{"compound": "CaRuO4", "space_group": "P-1", "method": "r²SCAN", "nearest neighbours (Ru–O) [Å]": 1.76, "nearest neighbours (Ca–O) [Å]": 2.39}
{"compound": "CaMgNiF6", "space_group": "P-31c", "system": "at 300 K", "method": "r2SCAN+U", "median free path (heat carriers) [nm]": 25, "median speed (heat carriers) [km/s]": 2.9, "median lifetime (heat carriers) [ps]": 7.8}
{"compound": "Cu3Gd3Sb4", "space_group": "I-43d, no. 220", "system": "absolute temperature 300 K", "method": "r²SCAN", "cubic forces at classical thermal displacements percent of harmonic": 17, "four phonon percent of heat carrying phonons scattering": 4, "tunnelling percent of conductivity": 9}
{"compound": "CaGaO5Ta", "space_group": "C2/c, no. 15", "system": "electrons in the conduction band", "method": "HSE06+SOC", "Seebeck coefficient at 900 K (doping 1e+18 per cm³) [μV/K]": -677, "Seebeck coefficient at 900 K (doping 1e+19 per cm³) [μV/K]": -480, "Seebeck coefficient at 900 K (doping 1e+20 per cm³) [μV/K]": -290, "Seebeck coefficient at 900 K (doping 1e+21 per cm³) [μV/K]": -147}
{"compound": "pyrochlore La2O7Ti2", "space_group": "Fd-3m, no. 227", "system": "free holes", "method": "r2SCAN+SOC", "highest power factor over relaxation time (300 K) [×10¹⁰ W/(m K² s)]": 29, "highest power factor over relaxation time (600 K) [×10¹⁰ W/(m K² s)]": 40, "highest power factor over relaxation time (900 K) [×10¹⁰ W/(m K² s)]": 39}
{"compound": "MoRu3", "space_group": "P-6m2, no. 187", "method": "r²SCAN", "highest phonon energy [meV]": 34}
{"compound": "O7TiV2", "space_group": "Pa-3, no. 205", "method": "r²SCAN", "mean on site force constant (Ti) [N/m]": 280, "mean on site force constant (V) [N/m]": 767, "mean on site force constant (O) [N/m]": 238}
{"compound": "CrO6TaZr", "space_group": "P4_2nm, no. 102", "system": "absolute temperature 600 K", "method": "r2SCAN+U", "frequency below which heat is carried in 100 nm grains (50%) [cm-1]": 86, "frequency below which heat is carried in 100 nm grains (90%) [cm-1]": 277}
{"compound": "ilmenite-type ZnGeO3", "space_group": "R-3", "system": "electrons", "method": "HSE06+SOC", "Seebeck coefficient at 600 K (doping 1e+18 per cm³) [μV/K]": -415, "Seebeck coefficient at 600 K (doping 1e+19 per cm³) [μV/K]": -224, "Seebeck coefficient at 600 K (doping 1e+20 per cm³) [μV/K]": -75}
{"compound": "NaCl-type BiHo", "system": "free holes", "method": "HSE", "Seebeck coefficient at 900 K (doping 1e+18 per cm³) [μV/K]": -14, "Seebeck coefficient at 900 K (doping 1e+19 per cm³) [μV/K]": -13, "Seebeck coefficient at 900 K (doping 1e+20 per cm³) [μV/K]": -12, "Seebeck coefficient at 900 K (doping 1e+21 per cm³) [μV/K]": 13}
{"compound": "AsCu3O4", "space_group": "I-42m, no. 121", "method": "r2SCAN+SOC", "remark": "The undoped crystal's own electrons and holes change the coefficient by 10 μV/K or more up to 10²¹ per cm³ at 300 K, up to 10²¹ at 600 K and up to 10²¹ at 900 K, and the second set's often at heavier doping and lower temperature too. Those values, of which some even have their sign reversed, hang on the overlap, and on giving electrons and holes the same relaxation time. r2SCAN can close a real gap. HSE06 gives these bands a gap of 0.39 eV", "undoped conductivity over relaxation time (a, 300 K) [×10¹⁸ per Ω m s]": 19, "undoped conductivity over relaxation time (a, 600 K) [×10¹⁸ per Ω m s]": 28, "undoped conductivity over relaxation time (a, 900 K) [×10¹⁸ per Ω m s]": 38, "undoped conductivity over relaxation time (c, 300 K) [×10¹⁸ per Ω m s]": 16, "undoped conductivity over relaxation time (c, 600 K) [×10¹⁸ per Ω m s]": 24, "undoped conductivity over relaxation time (c, 900 K) [×10¹⁸ per Ω m s]": 34}
{"compound": "HfPdSi", "space_group": "Pnma", "system": "electrons", "method": "HSE06+SOC", "highest power factor over relaxation time (300 K) [×10¹⁰ W/(m K² s)]": 3.1, "highest power factor over relaxation time (600 K) [×10¹⁰ W/(m K² s)]": 12, "highest power factor over relaxation time (900 K) [×10¹⁰ W/(m K² s)]": 25}
{"compound": "Cs4In2S5", "space_group": "P-1", "method": "r2SCAN and r2SCAN+rVV10", "static dielectric constant": 9.2}
{"compound": "Ca2MnO6Ta", "space_group": "P2_1/m, no. 11", "method": "r2SCAN+U and HSE06", "static dielectric constant": 25.8}
{"compound": "BaRh2Sn2", "space_group": "I4/mmm, no. 139", "method": "r²SCAN", "phonon-limited resistivity at 300 K [μΩ cm]": 24.0}
{"compound": "CuSnTm", "space_group": "P6_3/mmc, no. 194", "method": "HSE", "undoped Seebeck coefficient with scattering by density of states (300 K) [μV/K]": 5, "undoped Seebeck coefficient with scattering by density of states (600 K) [μV/K]": 7, "undoped Seebeck coefficient with scattering by density of states (900 K) [μV/K]": 8}